{"formula": "trigonal TiWS2Se2", "sg": "P-3m1", "case": "-0.5% isotropic strain within the (0001) plane", "xc": "r²SCAN", "density of states within about 0.4 eV of the Fermi level [states/eV per atom]": 0.240}